1. O vacancy in the vicinity of the a-In₃GaZn₂O₈/a-Al₂O₃ interface, d_int = 2.6 Å (in a-In₃GaZn₂O₈, from interface #1): HISS (remark: one site in one model; a metastable level in HSE06; the glass itself may hold the carrier; the same calculation in HSE06 missed its lab check) transition level above valence band of amorphous In3GaZn2O8 (+1/0) 2.62 eV
2. defect complex V_In + 2 H near the heterointerface of an amorphous HfO₂ film on amorphous In₃GaZn₂O₈, d_int = 3.2 Å (in a-In₃GaZn₂O₈, from interface #1): DFT-r2SCAN (remark: one site in one model; one charge is only metastable; the glass itself may hold the carrier; the same calculation in HSE06 missed its lab check) transition level above valence band of amorphous In3GaZn2O8 (0/-1) -0.06 eV